Calculated properties

With r2SCAN, we obtain for tetragonal SrAu2Ga2 (space group P4/nmm) a density of 9.65 g/cm³, an energy above competing phases of -32 meV/atom, a cohesive energy of 3.50 eV/atom and a states at Fermi level of 0.41 per eV per atom. Calculations on Zr6Pd2Pt (space group I4/mcm) with r2SCAN yield a density of 8.72 g/cm³, an energy above competing phases of 7 meV/atom, a cohesive energy of 5.93 eV/atom and a states at Fermi level of 1.04 per eV per atom. With r2SCAN, we obtain for orthorhombic CsAuAs (space group Cmce) a density of 6.69 g/cm³, an energy above competing phases of -42 meV/atom and a cohesive energy of 2.93 eV/atom. Calculations on orthorhombic Ni19O21 (space group Immm) with r2SCAN+U yield a density of 6.40 g/cm³, an energy above competing phases of 65 meV/atom and a states at Fermi level of 0.27 per eV per atom. Calculations on hexagonal ScV6Ge6 (space group P6/mmm) with r2SCAN yield a density of 6.70 g/cm³, a cohesive energy of 4.72 eV/atom and a states at Fermi level of 0.23 per eV per atom. With r2SCAN+rVV10, we obtain for tetragonal Cs2PtXe2 (space group I-42d) a density of 4.35 g/cm³, an energy above competing phases of 203 meV/atom and a cohesive energy of 1.47 eV/atom. Calculations on monoclinic PtRh2O4 (space group C2/m) with r2SCAN yield a density of 9.48 g/cm³, an energy above competing phases of 111 meV/atom, a cohesive energy of 4.70 eV/atom and a states at Fermi level of 0.34 per eV per atom. Calculations on tetragonal NdAlSi (space group I41md) with PBE yield a density of 5.08 g/cm³, an energy above competing phases of -77 meV/atom and a states at Fermi level of 0.07 per eV per atom. With r2SCAN, we obtain for trigonal Ag2NiO2 (space group P-3m1) a density of 8.14 g/cm³, an energy above competing phases of 12 meV/atom, a cohesive energy of 3.85 eV/atom and a states at Fermi level of 0.37 per eV per atom. With r2SCAN+rVV10, we obtain for TeF4 (space group I41/amd) a density of 5.16 g/cm³, an energy above competing phases of 222 meV/atom and a cohesive energy of 3.26 eV/atom. When TeF4 (orthorhombic, P212121) is measured, the density is 4.22 g/cm³ (single crystal, pycnometry). Calculations on PbFCl-type calcium hydride chloride with r2SCAN+rVV10 yield a density of 2.59 g/cm³, an energy above competing phases of -41 meV/atom and a cohesive energy of 3.76 eV/atom. In experiments on CaHCl (P4/nmm), the density is 2.45 g/cm³ (PbClF type, 298 K). With PBE, we obtain for Mg6Pd (space group Cmcm) a density of 2.84 g/cm³, an energy above competing phases of -3 meV/atom, a cohesive energy of 2.06 eV/atom and a states at Fermi level of 0.39 per eV per atom. With r2SCAN+D4, we obtain for tetradymite-type Sb2Te2Se a density of 6.13 g/cm³ and an energy above competing phases of -12 meV/atom. Calculations on trigonal VFeBe4 (space group P-3m1) with r2SCAN yield a density of 4.30 g/cm³, an energy above competing phases of 17 meV/atom, a cohesive energy of 4.33 eV/atom and a states at Fermi level of 0.24 per eV per atom. Calculations on cubic LiPtGa2 (space group Fm-3m) with PBE yield a density of 9.63 g/cm³, an energy above competing phases of -52 meV/atom, a cohesive energy of 3.71 eV/atom and a states at Fermi level of 0.23 per eV per atom. Calculations on hexagonal Li5MnN2 (space group P6/mmm) with r2SCAN yield a density of 2.20 g/cm³, a cohesive energy of 3.06 eV/atom and a states at Fermi level of 0.07 per eV per atom.